DFT results

When Hf3Ge2 (P4/mbm) is calculated with DFT-LDA, the average DOS within approximately ±0.4 eV of the Fermi level is 0.677 states/eV per atom.
When Np4As3P (Im-3m) is calculated with HSE06 hybrid DFT, the magnetic moment per atom is 1.97 Bohr magnetons per atom.
We ran HISS on a sheet of Ga3SeS2 (Cm) (1L) (remark: doubtful) and found that its ionisation energy is 6.84 eV.
We ran r2SCAN meta-GGA on a substitutional Mg impurity at the Nb site (7-fold site) in Nb5Te4 (I4/m) (on 1 of 15 sublattice sites) (remark: doubtful: the cells may differ in a second way, such as a distortion that only some of them made, so their differences needn't come from the stated change) and found that its average of the 7 shortest interatomic distances from the doping site is 2.967 Å.
We ran HSE06 hybrid DFT on a substitutional K impurity at the Li site in cation-ordered rocksalt lithium orthoniobate (on 1 of 12 sublattice sites) and found that its calculated largest energy gap near the Fermi level is 5.902 eV and its calculated HOMO-LUMO gap is 5.902 eV.
We ran r2SCAN+rVV10 on a neutral Cu vacancy (site 5 of 5) in Cu14ZnIn (P4/mmm) (pure-element reservoirs, 32-atom supercell) and found that its formation enthalpy is 1.03 eV.
When a neutral F vacancy (next to 1 Cr) in Ag2CrGaF8 (Cmmm) (24-site supercell) is calculated with PBEsol+DMFT, the long-time d-shell moment in the paramagnet (maximum over sites) is 3.903 Bohr magnetons and the largest instantaneous d-shell moment m_inst is 3.936 Bohr magnetons.
We ran r2SCAN-L on WMo3Ge5Si3 (P4mm) and found that its average DOS within approximately ±0.4 eV of the Fermi level is 0.191 states/eV per atom.
When the (010) surface of Sr2YSbO6 (P21/c) (11.7 Å film) is calculated with HISS+SOC, the calculated energy gap is 4.61 eV.
We ran EV93 on the (11-20) face of A-type gadolinium oxide (3.7 Å thick layer) and found that its electron affinity (EA) is 1.62 eV. Experiment gives Gd2O3 (Ia-3) an electron affinity of 2.5 eV.
When B24C5As (Cm) (far configuration) is calculated with HSE06 hybrid DFT, the calculated largest energy gap near the Fermi level is 3.022 eV and the calculated HOMO-LUMO gap is 0.000 eV.
When the (110) face of Pb5SnS6 (P2/m) (3.6 Å thick layer) is calculated with DFT (PBEsol), the electron affinity (EA) is 3.72 eV.